According to HSE06 hybrid DFT, substitutional As on the Se site in InSiSe₃ [P3̄1m] has a (3+/+) transition level above the valence band of 0.69 eV, a (3+/+) transition level below the conduction band of 0.94 eV, a (+/-) transition level above the valence band of 0.86 eV and a (+/-) transition level below the conduction band of 0.77 eV.